Calculated properties

ordered Ga2.5Al0.5NAs2 (space group P3m1, No. 156) by rSCAN => calculated electronic band gap 0.00 eV
SrO2 (space group Pnma, No. 62), -1.6% biaxial strain in the (001) plane by r2SCAN => calculated electronic band gap 2.91 eV
W2Co3Ag3 (space group Amm2, No. 38) by r2SCAN => calculated electronic band gap 0.00 eV
GaBP2 (space group P3m1), +0.8% biaxial strain in the (11-20) plane by HSE06 => calculated electronic band gap 0.89 eV